First-principles data

BaSn3O4 (P-62c); r2SCAN; F_vib(50 K) 46 meV/atom; F_vib(100 K) 42 meV/atom; F_vib(200 K) 26 meV/atom; F_vib(298 K) 0.0 meV/atom; F_vib(600 K) -119 meV/atom; F_vib(1000 K) -333 meV/atom
Ca2TiO4 (Fddd); r2SCAN; F_vib(50 K) 64 meV/atom; F_vib(100 K) 63 meV/atom; F_vib(200 K) 54 meV/atom; F_vib(298 K) 37 meV/atom; F_vib(600 K) -51 meV/atom; F_vib(1000 K) -224 meV/atom
fcc Ir (Fm-3m); r2SCAN; F_vib(50 K) 27 meV/atom; F_vib(100 K) 23 meV/atom; F_vib(200 K) 4 meV/atom; F_vib(298 K) -27 meV/atom; F_vib(600 K) -166 meV/atom; F_vib(1000 K) -410 meV/atom
ordered AlSb0.5P0.5 (P-4m2); r2SCAN+rVV10; F_vib(50 K) 46 meV/atom; F_vib(100 K) 43 meV/atom; F_vib(200 K) 29 meV/atom; F_vib(298 K) 6 meV/atom; F_vib(600 K) -104 meV/atom; F_vib(1000 K) -309 meV/atom
BaAg2SiSeS3 (Cm); r2SCAN; F_vib(50 K) 32 meV/atom; F_vib(100 K) 25 meV/atom; F_vib(200 K) 1 meV/atom; F_vib(298 K) -34 meV/atom; F_vib(600 K) -182 meV/atom; F_vib(1000 K) -437 meV/atom
Sc2VO5 (P1); r2SCAN+U; F_vib(50 K) 71 meV/atom; F_vib(100 K) 71 meV/atom; F_vib(200 K) 64 meV/atom; F_vib(298 K) 50 meV/atom; F_vib(600 K) -26 meV/atom; F_vib(1000 K) -183 meV/atom
KNO3 phase IV; r2SCAN; F_vib(50 K) 90 meV/atom; F_vib(100 K) 87 meV/atom; F_vib(200 K) 72 meV/atom; F_vib(298 K) 50 meV/atom; F_vib(600 K) -49 meV/atom; F_vib(1000 K) -231 meV/atom
LiErSe2 (R-3m); r2SCAN; F_vib(50 K) 25 meV/atom; F_vib(100 K) 21 meV/atom; F_vib(200 K) -1 meV/atom; F_vib(298 K) -35 meV/atom; F_vib(600 K) -181 meV/atom; F_vib(1000 K) -434 meV/atom
ZnAs2 (P21/c); r2SCAN; F_vib(50 K) 31 meV/atom; F_vib(100 K) 27 meV/atom; F_vib(200 K) 8 meV/atom; F_vib(298 K) -22 meV/atom; F_vib(600 K) -157 meV/atom; F_vib(1000 K) -394 meV/atom
2H-MoSe2 (P63/mmc); r2SCAN+rVV10; F_vib(50 K) 38 meV/atom; F_vib(100 K) 35 meV/atom; F_vib(200 K) 20 meV/atom; F_vib(298 K) -5 meV/atom; F_vib(600 K) -125 meV/atom; F_vib(1000 K) -341 meV/atom
ZnPdF6 (R-3); r2SCAN; F_vib(50 K) 56 meV/atom; F_vib(100 K) 54 meV/atom; F_vib(200 K) 43 meV/atom; F_vib(298 K) 23 meV/atom; F_vib(600 K) -75 meV/atom; F_vib(1000 K) -262 meV/atom
Rb2PrCl5 (Pnma); r2SCAN+rVV10; F_vib(50 K) 23 meV/atom; F_vib(100 K) 17 meV/atom; F_vib(200 K) -9 meV/atom; F_vib(298 K) -46 meV/atom; F_vib(600 K) -202 meV/atom; F_vib(1000 K) -470 meV/atom
TaSe3 (P21/m); r2SCAN+rVV10; F_vib(50 K) 29 meV/atom; F_vib(100 K) 25 meV/atom; F_vib(200 K) 6 meV/atom; F_vib(298 K) -25 meV/atom; F_vib(600 K) -161 meV/atom; F_vib(1000 K) -401 meV/atom
ordered CdTe0.5Se0.5 (R3m); r2SCAN+rVV10; F_vib(50 K) 18 meV/atom; F_vib(100 K) 10 meV/atom; F_vib(200 K) -20 meV/atom; F_vib(298 K) -63 meV/atom; F_vib(600 K) -236 meV/atom; F_vib(1000 K) -526 meV/atom
HfGeS (P4/nmm); r2SCAN; F_vib(50 K) 36 meV/atom; F_vib(100 K) 33 meV/atom; F_vib(200 K) 18 meV/atom; F_vib(298 K) -8 meV/atom; F_vib(600 K) -129 meV/atom; F_vib(1000 K) -349 meV/atom
CaRh2B2 (Fddd); r2SCAN; F_vib(50 K) 58 meV/atom; F_vib(100 K) 56 meV/atom; F_vib(200 K) 45 meV/atom; F_vib(298 K) 26 meV/atom; F_vib(600 K) -71 meV/atom; F_vib(1000 K) -256 meV/atom
Hf2Ge (I4/mcm); r2SCAN; F_vib(50 K) 27 meV/atom; F_vib(100 K) 23 meV/atom; F_vib(200 K) 3 meV/atom; F_vib(298 K) -29 meV/atom; F_vib(600 K) -170 meV/atom; F_vib(1000 K) -416 meV/atom
CaLu2O4 (Pnma); r2SCAN; F_vib(50 K) 55 meV/atom; F_vib(100 K) 53 meV/atom; F_vib(200 K) 41 meV/atom; F_vib(298 K) 22 meV/atom; F_vib(600 K) -77 meV/atom; F_vib(1000 K) -265 meV/atom
HgGa4Sb4Te (R3m); r2SCAN+rVV10; F_vib(50 K) 23 meV/atom; F_vib(100 K) 16 meV/atom; F_vib(200 K) -10 meV/atom; F_vib(298 K) -48 meV/atom; F_vib(600 K) -207 meV/atom; F_vib(1000 K) -479 meV/atom
CrSb2S6 (C2/m); r2SCAN+rVV10; F_vib(50 K) 38 meV/atom; F_vib(100 K) 36 meV/atom; F_vib(200 K) 21 meV/atom; F_vib(298 K) -5 meV/atom; F_vib(600 K) -124 meV/atom; F_vib(1000 K) -340 meV/atom
MgV4O10 (Amm2); r2SCAN+U; F_vib(50 K) 77 meV/atom; F_vib(100 K) 76 meV/atom; F_vib(200 K) 67 meV/atom; F_vib(298 K) 52 meV/atom; F_vib(600 K) -29 meV/atom; F_vib(1000 K) -190 meV/atom
Cu3VTeS3 (R3m); r2SCAN; F_vib(50 K) 39 meV/atom; F_vib(100 K) 36 meV/atom; F_vib(200 K) 19 meV/atom; F_vib(298 K) -8 meV/atom; F_vib(600 K) -130 meV/atom; F_vib(1000 K) -352 meV/atom
AlCl3 (C2/m); r2SCAN+rVV10; F_vib(50 K) 43 meV/atom; F_vib(100 K) 40 meV/atom; F_vib(200 K) 27 meV/atom; F_vib(298 K) 3 meV/atom; F_vib(600 K) -109 meV/atom; F_vib(1000 K) -317 meV/atom
Hf3GaC (Cmcm); r2SCAN; F_vib(50 K) 41 meV/atom; F_vib(100 K) 37 meV/atom; F_vib(200 K) 20 meV/atom; F_vib(298 K) -8 meV/atom; F_vib(600 K) -132 meV/atom; F_vib(1000 K) -356 meV/atom
MgZrTeO6 (P-31c); r2SCAN; F_vib(50 K) 72 meV/atom; F_vib(100 K) 70 meV/atom; F_vib(200 K) 63 meV/atom; F_vib(298 K) 48 meV/atom; F_vib(600 K) -32 meV/atom; F_vib(1000 K) -192 meV/atom
honeycomb layered Na3Co2SbO6; r2SCAN+U; F_vib(50 K) 60 meV/atom; F_vib(100 K) 59 meV/atom; F_vib(200 K) 50 meV/atom; F_vib(298 K) 34 meV/atom; F_vib(600 K) -54 meV/atom; F_vib(1000 K) -227 meV/atom
TiCoP (Pnma); r2SCAN; F_vib(50 K) 53 meV/atom; F_vib(100 K) 52 meV/atom; F_vib(200 K) 44 meV/atom; F_vib(298 K) 27 meV/atom; F_vib(600 K) -64 meV/atom; F_vib(1000 K) -242 meV/atom
La5O2NS4 (C2/m); r2SCAN; F_vib(50 K) 39 meV/atom; F_vib(100 K) 36 meV/atom; F_vib(200 K) 20 meV/atom; F_vib(298 K) -6 meV/atom; F_vib(600 K) -127 meV/atom; F_vib(1000 K) -346 meV/atom
Tl2TeI6 (P21/c); r2SCAN+rVV10; F_vib(50 K) 8 meV/atom; F_vib(100 K) -5 meV/atom; F_vib(200 K) -47 meV/atom; F_vib(298 K) -101 meV/atom; F_vib(600 K) -313 meV/atom; F_vib(1000 K) -654 meV/atom
Zr3O3N2 (Cm); r2SCAN; F_vib(50 K) 70 meV/atom; F_vib(100 K) 68 meV/atom; F_vib(200 K) 61 meV/atom; F_vib(298 K) 46 meV/atom; F_vib(600 K) -35 meV/atom; F_vib(1000 K) -197 meV/atom
CaMn2P2 (P-3m1); r2SCAN; F_vib(50 K) 39 meV/atom; F_vib(100 K) 37 meV/atom; F_vib(200 K) 23 meV/atom; F_vib(298 K) -1 meV/atom; F_vib(600 K) -116 meV/atom; F_vib(1000 K) -328 meV/atom
CrPS4 (C2/m); r2SCAN+rVV10; F_vib(50 K) 52 meV/atom; F_vib(100 K) 50 meV/atom; F_vib(200 K) 39 meV/atom; F_vib(298 K) 19 meV/atom; F_vib(600 K) -82 meV/atom; F_vib(1000 K) -273 meV/atom